First-principles data

Compound	Symmetry	System	Method	Intrinsic coherence length ξ$_{0}$ (r²SCAN, SOC-corrected where applicable) [nm]	Relative width of the superconducting gap distribution on the Fermi surface in r2SCAN, with any spin-orbit coupling correction [%]	Product λ⟨ω²⟩ of EPC constant and mean square phonon frequency in r2SCAN, with any SOC correction [meV²]
TaNbN$_{3}$	R-3	spin-orbit: if heavy	Eliashberg theory (on r²SCAN's linear response, with PBEsol's spin-orbit correction)	5	26	1744